Calculated properties

- H₅As₃O₁₀ (space group No. 2), 2D sheet, N = 2 layers: rev-vdW-DF2 energy of cleavage 0.60 J m-2
- BiSbSTe₂ (space group No. 160), 2D sheet, N = 3 layers: PBE+D3(BJ) (remark: doubtful) electron affinity (EA) 4.33 eV
- TiNiSi2 (space group Pmn21), (100) surface, 5.7 Å film: DFT (PBEsol) vacuum work function 4.49 eV
- ordered Mg₀.₅Zn₀.₅O (space group No. 123), (110) face, d_slab = 17.0 Å: r2SCAN meta-GGA electron affinity (EA) 2.64 eV
- ZrTiNbN₃ (space group No. 44), neutral antisite titanium on the zirconium sublattice, 30 atoms per supercell, pure elements as reference: DFT (PBEsol) defect formation energy -0.01 eV
- Ni (space group No. 225), zinc on a lattice site, 1 of 27 replaced: DFT (PBEsol) density of states within about 0.4 eV of the Fermi energy 1.458 states/eV per atom, spin polarisation in the vicinity of the Fermi level -63.93 %, maximum atom-resolved spin moment 0.689 μ_B
- SiO₂ (space group No. 141), (100) face, d_slab = 7.0 Å: PET-OMat-S (machine-learned potential) surface energy σ 1.11 J m-2; vs observed: SiO2 (phase not stated): mean surface energy = 0.307 J/m² (silica)
- ordered Sn₀.₅Si₀.₅O₂ (space group No. 31): DFT (PBEsol) formation energy -2.16 eV atom⁻¹
- InScZnO₄ (space group No. 160), neutral vacant oxygen site (next to 3 In and 1 Zn), 28-atom supercell: HSEsol theoretical widest band gap in the vicinity of the Fermi level 2.153 eV, theoretical E_gap (HOMO-LUMO) 2.153 eV
- SrCaPBr (space group P4/mmm), (110) surface, 12.3 Å film: HSE06 hybrid DFT theoretical band-gap energy 1.19 eV
- Ni2Si (space group Pnma), (010) surface, 3.7 Å film: DFT (PBE) density of states within about 0.2 eV of the Fermi energy 0.959 states/eV per atom
- PtSe2, sheet: DFT (PBEsol) electron affinity (EA) 4.33 eV
- AgCoO2 (space group R-3m), (11-20) surface, 8.5 Å film: DFT (PBEsol) surface energy σ 1.54 J m-2
- LaRhGe3 (space group I4mm), (100) surface, 4.4 Å film: DFT-LDA density of states within about 0.2 eV of the Fermi energy 0.698 states/eV per atom
- Al4BiAs2Sb (space group R3m), (11-20) surface, 6.4 Å film: DFT (PBE) ionization energy 4.88 eV
- SrIr₂ (space group No. 227): DFT (PBEsol) density of states within about 0.4 eV of the Fermi energy 0.970 states/eV per atom
- delafossite CuInO₂ (space group No. 166), (112̄0) face, d_slab = 10.1 Å: DFT (PBE) electron affinity (EA) 4.39 eV
- NbP (space group No. 109), selenium incorporated on the phosphorus sublattice, 1 of 18 replaced: DFT (PBEsol) ΔE_sub 0.48 eV
- NbPS (space group No. 71): DFT (PBE) density of states within about 0.4 eV of the Fermi energy 0.516 states/eV per atom
- ZrSeTe (space group No. 156): PBE+D3(BJ) cell length a 3.801 Å, lattice constant c 6.345 Å, volumetric mass density 6.230 g cm⁻³, mean nearest-neighbour distance 2.750 Å, average interlayer spacing 6.345 Å
- Ca3Ag3AsP2 (space group P-62m): PET-MAD-S 1.6 (machine-learned potential) average volume per atom 20.4 Å3/atom
- TiNbGe2 (space group Cmmm), (010) surface, 9.4 Å film: PW91 (remark: doubtful: it includes the strain energy of another functional's geometry) surface energy σ 0.95 J m-2
- AgCu₃O₂ (space group No. 64): MACE-MPA-0 (machine-learned potential) average volume per atom 14.6 Å3/atom
- MoReS₄ (space group No. 8), 2D sheet, 1L: PBE+D3(BJ) energy of cleavage 0.58 J m-2